Calculated properties

gaseous WCl5(SMe2), name: pentachloro(dimethyl sulfide)tungsten by ωB97M-V without VV10//ωB97X-D3(BJ) => μ 5.73 D
4H-SiC, antisite silicon on the carbon sublattice neighboring an oxygen interstitial, 4H polytype, charge 0, C1 symmetry, local vibrational mode: the highest of 3 found about its light atoms, an asymmetric Si-O-Si stretch by DFT-r2SCAN (remark: the structure changed as it relaxed) => fraction of the mode's kinetic energy localized on the defect's O atom 0.75, mode KE fraction on one Si (1.58 Å from defect O) 0.10, fraction of the mode's kinetic energy localized on the defect's Si atom 0.08, polar angle θ of the displacement relative to c (defect O) 69 deg
nitrogen substituting for oxygen in amorphous gallium zinc oxide with Ga:Zn = 5:1, at the position of a host O atom formerly bound to Ga (1.79 Å), Ga (1.88 Å) and Ga (1.91 Å) by DD-PBE0 (remark: a learned potential made the glass; not checked against measurements, and a related check on crystals missed; a single hole may be bound too weakly; one site in one model) => transition level ε(+/0) measured down from the CBM 2.55 eV, transition level ε(0/−) measured down from the CBM 2.35 eV, transition level ε(+/0) measured from the VBM 2.08 eV, transition level ε(0/−) measured from the VBM 2.27 eV
clean Ru(0001), reaction C2F3O2* → CF3* + CO2 at a full inhibitor layer of CF3COOH (bound by CF3COOH → C2O2F3* + ½ H2; 6.3 per nm²), surface cell area 1.57 nm² by r2SCAN+rVV10 (remark: this method missed its lab check on layers' densities and losses; other bonds change too; the gaseous product is hardly bound there) => reaction energy with products adsorbed 1.50 eV
Σ5 (210) twin boundary in B20 CoSi by DFT-r2SCAN => shortest Co–Co interatomic distance 2.48 angstrom, closest Co-Si approach 2.22 angstrom, shortest Si–Si interatomic distance 2.45 angstrom
Si₄O₅N₂ glass, one H2O molecule by rev-vdW-DF2 on r2SCAN+rVV10 geometries (remark: not checked against measurements; a learned potential made the glass; for the intact gas, which may also react with the glass) => median lowest-site insertion energy E_ins (5 cells, free-gas reference, negative = bound) -0.58 eV
α-cristobalite SiO₂(101) surface with 4.9 single silanol groups per nm², band of the Mo-O stretch of O bonded to Mo and Si (mixed with the Si-O stretch of O bonded to Mo and Si; one mode per cell) at the reacting site after the step O-MoCl4* + NH3 → O-MoCl3(NH2)* + HCl (earlier: MoCl5 binds at O-H and loses Cl as HCl), 1.6 nm² surface cell by r2SCAN+rVV10 (remark: not checked against measurements; the product may have lower forms) => surface-normal component of the infrared intensity per cell 360 km/mol
bare TiN(100) versus amorphous SiO2 with 4.1 OH per nm², initial uptake of MoOCl4 after the inhibitor pyridine (100 Pa; a full layer wherever it stays), precursor at 10 Pa by transition-state theory on rev-vdW-DF2//r2SCAN+rVV10 (no better than guessing on published processes) (remark: this method missed its lab check on sticking probabilities; first steps on ideal surfaces, not a film's selectivity; one patch of a glass that a learned potential made; the limits are for a further step that takes 1 s or no time; the slab has a lower form; this approach missed its lab check on selectivity; uptake on TiN(100) may be too high) => lower-bound log₁₀ uptake-rate ratio, TiN(100)/SiO₂, at 400 °C -1.5, upper bound on log10(r_TiN(100)/r_SiO₂) at 400 °C 2.9